trigonal O6 Th2 U1 (space group P$\bar{3}$m1); r²SCAN; magnetic moment 0.2 μB per atom